compound  symmetry  method  average volume per atom [Å^3/atom]
MgZnSe2  Cm  PET-OMAD-S (machine-learned potential)  24.2
TeSe3  #167  r2SCAN+D4  24.6